- MgV4AlC2 [P-6m2], (11-20) surface, 4.4 Å film: PBEsol density of states within about 0.2 eV of the Fermi level 0.669 states/eV per atom
- Sc2AlSi2 [P4/mbm], (100) surface, 19.6 Å film: PBEsol density of states within about 0.2 eV of the Fermi level 0.460 states/eV per atom
- Ga2 Ir1 Pd1 Sr1 (100) [P4/nmm, No. 129], film thickness 4.3 Å: r2SCAN (remark: doubtful) density of states within about 0.2 eV of the Fermi level 0.501 states/eV per atom
- Nb3Cr [Fm-3m], (110) surface, 6.7 Å film: HISS (remark: doubtful) density of states within about 0.2 eV of the Fermi level 0.918 states/eV per atom
- In1 Sn3 (0001) [P6$_3$/mmc, No. 194], film thickness 8.2 Å: PBEsol (remark: doubtful) density of states within about 0.2 eV of the Fermi level 0.712 states/eV per atom
- Cu2 Mg1 Sc1 (110) [Fm$\bar{3}$m, No. 225], film thickness 8.9 Å: r2SCAN density of states within about 0.2 eV of the Fermi level 0.693 states/eV per atom
- Cu1 In2 Ni2 (11$\bar{2}$0) [P3m1, No. 156], film thickness 4.2 Å: HSE06 density of states within about 0.2 eV of the Fermi level 0.486 states/eV per atom
- rutile-type IrO$_2$ (100), film thickness 6.7 Å: PBEsol density of states within about 0.2 eV of the Fermi level 0.788 states/eV per atom